excess Ni atom dissolved in fluorosilicate glass (SiOF) at 7% F, in charge state +1, mean value across supercells | DFT (r2SCAN) (remark: the glass is a bond-switching model) | Ni Bader charge, transition-state configuration of migration 0.80 e | transition-state total magnetic moment for migration 1 μB | NN distance of Ni (migration transition state, TS) 2.01 Å | host strain energy at the saddle point of the hop 0.58 eV
molybdenum (Im-3m), phosphorus at a substitutional site, 108 atoms in the defect-free supercell | DFT (r2SCAN) (remark: not checked against measurements) | stabilisation energy ΔE with respect to interstitial phosphorus (any substituted host atom moved to the bulk) 3.84 eV
sapphire (aluminum oxide), molybdenum substitutional on aluminum, overall spin moment 1 μB when the defect charge is +2, 2 μB when it is +1 | hybrid DFT (HSE06) (remark: such energies were too low in their lab check) | vertical emission energy for recombination of a conduction band electron with the defect in charge state +2 4.64 eV | E_abs for electron photoemission to the conduction band from q = +1 (vertical) 7.02 eV | photon energy of vertical emission on hole capture at charge +1, if radiative 1.10 eV | E_abs for hole photoemission to the valence band from q = +2 (vertical) 3.47 eV
one adsorbed Sb atom on an Re(0001) substrate | transition-state theory on r²SCAN+rVV10 (remark: this method missed its lab check on barriers; only a scale, as the barrier is under 3 kT) | single-path hopping rate in the most favourable direction at 400 °C 1.1e+11 s⁻¹
Li-Y co-doped wurtzite ZnO with 8.33% Li and 8.33% Y on the cation sites, fully relaxed, single Zn40Li4Y4O48 SQS | DFT (r2SCAN) (remark: the same calculation in r2SCAN+rVV10 missed its lab check) | high-frequency relative permittivity ε∞ perpendicular to c 4.09 | ε∞,∥ 4.12
the aqueous cleavage of the Si-O bond of Si(OSiH3)3-OH (a cluster model of SiO2) by water (helped by NH3), 3 further explicit waters, etchant at 1 mol/L, associative path | LC-ωPBE-D3(BJ)/SMD//B3LYP-D4 (remark: this method missed its lab check; a structure keeps a stray imaginary mode) | Gibbs energy ΔG at 25 °C of the third intermediate (an adduct) referenced to infinitely separated reactants 47.8 kJ/mol
amorphous In-Ga-Zn oxide (In:Ga:Zn = 1:1:4), Zn atom (bonded to 4 O and 1 H; to 5 O without the defect; 1.90 Å from the defect) at an O vacancy holding one H (charge +1; as H on metal; the missing O was bonded to 2 In and 2 Zn; nearest metals In at 1.9 Å, Zn at 2.0 Å, Zn at 2.2 Å, In at 3.0 Å and Ga at 3.0 Å) | HSE06 on r²SCAN geometries (remark: such values missed their lab check; a learned potential made the glass) | QCC C_Q for Zn-67 6.8 MHz
a-In-Zn-O (cation ratio In:Zn = 5:1), O atom (neighbours In at 2.10 Å (which has 6 O), In at 2.19 Å (6 O), In at 2.29 Å (6 O), In at 2.39 Å (6 O)), defect-free, melt-quenched sample 6, broadened by 1 eV, energy scale aligned to the experimental peak of ZnO | r²SCAN with a full core hole (remark: such values missed their lab check; a learned potential made the glass) | O K-edge onset energy (σ = 0.25 Mb) 531.13 eV | normalized first moment of the O K-edge XAS spectrum over 528–548 eV 538.15 eV | E_peak (O K-edge XAS, peak 1 of 3) 532.5 eV | energy of the 2nd of 3 peaks in the O K-edge XANES 538.4 eV | energy of the 3rd of 3 absorption maxima at the oxygen K edge 544.1 eV
(0001)-oriented β-Si3N4 with surface concentrations of 6.0 × 10¹⁴ NH2/cm² and 6.0 × 10¹⁴ NH/cm², C atom (in a molecule with no bond to the surface; bonded to 2 H, N and C; C-N 1.46 Å, C-C 1.53 Å; one of 5 alike) of intact adsorbed Ta(NtBu)(NEt2)3, θ = 0.67 nm⁻² | r²SCAN+rVV10 | min. C-H bond distance 1.09 Å | maximum C–H bond length 1.10 Å | z − z(top heavy atom of the adsorbate-free surface) 7.1 Å
Si3N4 on (001)-oriented Si, N atom (bonded to 1 H at 1.02 Å and 2 Si at 1.77 to 1.79 Å; bonded to the added H; 0.4 Å into the Si from the interface) at interstitial H (charge +1; 0.4 Å into the amorphous Si3N4 from the interface) in a stack | r²SCAN ΔSCF on HSE06 geometries (remark: atoms' shifts narrowly missed their lab check; one small model of the interface; a bond of the stack has broken; includes this model's interface dipole) | N 1s binding energy shift relative to the average inside the defect-free amorphous Si3N4 0.74 eV
a-In-Zn-O (cation ratio In:Zn = 1:3), O atom (neighbours Zn at 1.97 Å (which has 4 O), Zn at 2.02 Å (4 O), Zn at 2.04 Å (4 O), In at 2.22 Å (6 O)), pristine, quenched model 5 | r²SCAN ΔSCF (remark: not checked against measurements; a learned potential made the glass) | O 1s XPS binding energy shift vs. the mean over O atoms in the defect-free film 0.36 eV
the reaction Ti(CH3CH(CH3)O)4* → Ti(CH3CH(CH3)O)3* + CH3CH(CH3)O* on Si-terminated C54-TiSi2(111) precovered with 3.3 N(CH3)2 per nm², 1.82 nm² cell | rev-vdW-DF2 (remark: this method missed its lab check on clean surfaces' barriers; only an estimate, as no saddle converged) | forward barrier Ea,fwd, referenced to the adsorbed reactant 2.00 eV | TS energy vs. gas-phase reactant 1.15 eV
shorted metal-ferroelectric-metal structure of Pca2_1 Hf0.5Zr0.5O2(001) with O-terminated IrO2(100) as top and bottom electrodes, 8 cation planes thick, ordered alloy, rutile IrO2 strained to fit the film, abrupt single-domain model, polarization counted from cubic fluorite, with 1/2 O removed for each outermost cation at its top interface, polarized away from the top interface | TASK on r²SCAN+rVV10 geometries (remark: not checked against measurements; the reference film became distorted at an interface) | ΔΦBn (top interface, vs. stoichiometric interface) -1.33 eV
interstitial Si in amorphous Ta40W35Si25, starting positions at the largest voids, after relaxation, mean over sites | RPBE on r²SCAN geometries (remark: not checked against measurements; a learned potential made the glass; the glass settled further at some sites) | solution energy with bulk silicon as the reference state 0.10 eV
4H-silicon carbide, carbon-site vacancy neighboring a titanium substitutional on silicon, lowest-energy structure taken separately for each charge | DFT (r2SCAN) (remark: the spin is unsure; not checked against measurements) | E(1+/0) - E_VBM 0.99 eV | pressure coefficient of ε(+1/0) − EV -3 meV/GPa | pressure coefficient of the depth of the (+1/0) charge transition level below the conduction band edge 6 meV/GPa
substitutional beryllium on an molybdenum site in a-MoN, average over sites | RPBE on r²SCAN geometries (remark: not checked against measurements; a learned potential made the glass; some hops differ from the host atom's; only 1 site gave a value; sites were chosen for an easy hop of the host's atom) | solute–vacancy binding energy for an adjacent Mo vacancy (positive = attraction) 0.46 eV | excess activation energy of vacancy-mediated hopping over Mo's own (hop barrier difference less vacancy binding) -0.81 eV
the aqueous cleavage of the Si-Si bond of Si(SiH3)F2-SiH3 (a cluster model of silicon) by HF2⁻, 4 further explicit waters, etchant at 1 mol/L, an alternative to the lowest path found, associative path | PBE0-D3(BJ)/SMD//B3LYP-D4 (remark: this method missed its lab check; rough, as a constrained structure stands in for a saddle) | free energy of activation ΔG_act (25 °C, max. rise from reactants or any prior minimum) 65.3 kJ/mol
amorphous In-Zn oxide (In:Zn = 1:2), In atom (bonded to 6 O; 3.84 Å from the defect) at an O vacancy (charge 0; the missing O was bonded to 2 In and 2 Zn; nearest metals Zn at 2.1 Å, Zn at 2.2 Å, In at 2.3 Å, In at 2.6 Å and Zn at 3.3 Å) | DFT (r2SCAN) (remark: such values missed their lab check, which had only other elements; a learned potential made the glass) | indium-115 quadrupolar coupling C_Q 133 MHz | electric field gradient asymmetry parameter 0.85
monoclinic HfO2 (P21/c), Sn on Hf's site next to Ta on Hf's site, net spin 0 μB at charge +1 and 1 μB at charge 0, in a metastable form at charge 0 | HISS (remark: one charge is never the lowest (negative U); the host also self-traps holes; such values missed their lab check) | photon energy of vertical emission on hole capture at charge 0, if radiative 4.15 eV | E_abs for hole photoemission to the valence band from q = +1 (vertical) 6.13 eV
bare AlN(10-10), C atom (bonded to 3 H and C; one of 4 alike) of intact adsorbed Hf(NEtMe)4, coverage 0.59 per nm² | r²SCAN on r²SCAN+rVV10 geometries (remark: partly dissociated, with a bond stretched by over 18%; at best metastable, as a reacted form is lower) | atoms-in-molecules (AIM) charge on C in the ground state 0.01 e | final-state Bader charge of C, including the core-hole charge -1.12 e | Bader electrons gained by the adsorbate upon core-hole creation (overestimates the charge transfer) 0.13 | full span of initial-state C 1s XPS shifts within the set of like atoms (highest − lowest) 0.37 eV
indium phosphide, silicon substitutional on indium, charge +1, Td symmetry, local vibrational mode: the 2nd highest of 2 found about its light atoms, 3-fold degenerate, in a phonon gap | DFT (r2SCAN) (remark: its lab check passed, but had no case like this; further local modes may be missing) | harmonic vibrational frequency 209 1/cm | harmonic frequency calculated in the 64-atom host supercell with one k-point 209 1/cm | harmonic frequency with the defect's ²⁸Si replaced by ³⁰Si 207 1/cm
neutral aqueous hydrolysis of TaO(OH)2–OTaO(OH)2 (a cluster mimicking Ta2O5) at the Ta–O bond, hydrolytic cleavage in neat water with 4 additional explicit waters | B3LYP-D4/C-PCM (remark: this method missed its lab check; the metal has fewer neighbors than in many solids, so may react far more easily than its film; the metal may hold too few waters; ωB97M-V's barriers on metals are below measured ones; forms with a further bridge, which can be much lower, were left out) | rise in G at 25 °C evaluated between the same two points as the ωB97M-V barrier 62.8 kJ/mol
CCCC(CF2)O* → CCCC(CF)O* + F* on Al/Cu-terminated η2-CuAl(001) (axes b < c < a) | RPBE//rev-vdW-DF2 (remark: not checked against measurements; the surface itself rearranges) | reaction energy with each species adsorbed separately -1.53 eV
amorphous InGaZnO4 surface with 6.9 OH groups per nm², band of the bend of OH bonded to Ga and In (the 5th highest in wavenumber of 5 such; one mode per cell) at the reacting site after the step O-SiH2(NEt2)* + H2O → O-SiH2(OH)* + HNEt2 (earlier: SiH2(NEt2)2 binds at O-H and loses NEt2 as HNEt2), supercell cross-section 1.2 nm² | DFT-PBEsol (remark: not checked against measurements; one small patch, and a learned potential made the glass; the product may have lower forms; rough, from few k-points) | sum of the two in-plane components of the infrared intensity per cell 20 km/mol